Computed values

At the ωB97X-D3(BJ) level, gaseous S(OtBu)2⁻ (doublet, anion of: bis(tert-butoxo)sulfur) shows a S-O distance (center to ligand) of 1.870 Å and a O-S-O angle of 157 degrees.